Simulation summary

Gd2Si2O7 (space group C2/m), neutral O vacancy (site 1 of 3), 33-atom cell / DD-r²SCANH / calculated maximum bandgap in the neighbourhood of the Fermi energy 6.425 eV / calculated HOMO-LUMO energy gap ΔE_HL 6.425 eV / total magnetization of the cell 42 μB / maximum local spin moment 6.957 μB